DFT results

At the r²SCAN+U+rVV10 level, MnCaCl₆ [#5] shows an atomic volume of 26 A^3/atom.